First-principles data

At the r2SCAN+rVV10 level, Na3PaPu2Te6 [C2/m] shows a volume of 32.5 Å³/atom.